Simulation summary

## SiC/Rh(100) interface with fcc Rh and a thin melt-quenched SiC layer, film areal density 43×10¹⁴ cm⁻², averaged over 2 structural models, A = 116 Å²
r²SCAN results
remark: a learned potential made the layer
avg. Rh-Si bond length, deposit–substrate: 2.40 Å